First-principles data

When triclinic C₉H₆N₂S [No. 2] is calculated with r2SCAN+rVV10, the occupation n_3p per S atom is 3.8 and the normalized first moment of the occupied S 3p projected density of states about the VBM is -3.36 eV.
When monoclinic Cu₂O₅Se [No. 15] is calculated with r2SCAN shifted to the HSE06 gap, the n (λ = 589 nm, E at 10° to a) is 2.14, the principal refractive index at 589 nm (axis inclined 28° to c) is 2.21 and the refractive index at 589 nm for light polarized along b is 2.22.
When LaTi2Pt2 [I4/mmm] is calculated with DFT-r2SCAN, the occupation n_5d per Pt atom is 8.8 and the barycentre of the filled part of the Pt 5d band referenced to the Fermi energy is -4.36 eV.
We ran r2SCAN+U on monoclinic Cr₂BaNaF₉ [No. 14] and found that its V_zz(Na) is 0.93 ×10²¹ V/m², its Na quadrupolar asymmetry parameter η_Q is 0.88, its size of the Na NMR quadrupolar coupling C_Q is 2.33 MHz, its maximum sodium nuclear quadrupole resonance (NQR) frequency is 1.31 MHz, its V_zz(Ba) is 5.57 ×10²¹ V/m² and its Ba quadrupolar asymmetry parameter η_Q is 0.31.
We ran DFT-r2SCAN on orthorhombic Sr₂PO₄Cl [No. 57] and found that its shortest P–O distance is 1.54 Å, its shortest Sr–O distance is 2.54 Å and its shortest Sr–Cl distance is 2.93 Å.
We ran DFT-r2SCAN on cubic InMgYLa [No. 216] and found that its average atomic basin volume of lanthanum from Bader analysis is 27.9 Å³, its average atomic basin volume of yttrium from Bader analysis is 21.2 Å³, its average atomic basin volume of magnesium from Bader analysis is 24.0 Å³ and its average atomic basin volume of indium from Bader analysis is 42.2 Å³.
When tetragonal Pd₂UGe₂ [No. 139] is calculated with DFT-r2SCAN, the lightness in the CIE L*a*b* color space is 74, the color coordinate a* is 0.00, the CIELAB b* (+ yellow, − blue) is 4 and the C*_ab is 4.
We ran r2SCAN+rVV10 on ZrNiBi [Pmma] (remark: elastically unstable) and found that its elastic constant C44 is -2.0 GPa, its elastic constant C55 is 20.8 GPa and its elastic constant C66 is 32.9 GPa.
When Mg2Pd4Cu2B [I4/mmm] is calculated with DFT-r2SCAN, the real part of the dielectric constant at a wavelength of 633 nm is -7.4 and the imaginary part of the relative permittivity at 633 nm is 20.
When cubic InAu₂Er [No. 225] is calculated with DFT-r2SCAN, the ε_2 at 3 eV excluding the intraband (Drude) term is 5.4 and the ε_2 at 5 eV excluding the intraband (Drude) term is 6.8.
When Sc2PdCuIn4 [Amm2] is calculated with DFT-r2SCAN, the ħω_p is 3.39 eV, the RMS Fermi velocity is 5.04 ×10⁵ m/s, the ρλ is 23.1 ×10⁻¹⁶ Ω m², the smallest principal plasma frequency is 3.23 eV, the maximum plasma frequency is 3.58 eV and the product of resistivity and electron mean free path along the most favourable axis is 19.8 ×10⁻¹⁶ Ω m².
We ran DFT-r2SCAN on monoclinic V₂La₂N₅ [No. 12] and found that its mean Bader charge on lanthanum atoms is 1.92 e, its mean Bader charge on vanadium atoms is 1.86 e and its mean Bader charge on nitrogen atoms is -1.51 e.
When rhombohedral AlPdCaBa [No. 160] is calculated with r2SCAN+rVV10, the V_zz(Al) is 1.97 ×10²¹ V/m², the Al quadrupolar asymmetry parameter η_Q is 0.00, the size of the Al NMR quadrupolar coupling C_Q is 7.00 MHz and the maximum aluminum nuclear quadrupole resonance (NQR) frequency is 2.10 MHz.
We ran DFT-r2SCAN on D0a Pt₃Nb and found that its rigidity modulus is 90.4 GPa, its modulus of elasticity is 244 GPa, its Poisson's ratio (μ) is 0.35, its ρ_calc is 18 g/cm3, its inverse volume compressibility is 271 GPa and its universal anisotropy index A^U is 0.87.
We ran DFT-r2SCAN on monoclinic NbPrBa₂O₆ [No. 14] (remark: 4f levels left out) and found that its computed direct-gap volume deformation potential a_V is -2.93 eV and its inverse volume compressibility is 133 GPa.
We ran r2SCAN+U on ZnNpO4 [Cmmm] and found that its computed energy band gap is 1.8 eV.